CaTiF6 (space group Fm-3m), (001) surface, 4.1 Å film / r²SCAN / surface energy γ 0.39 J/m^2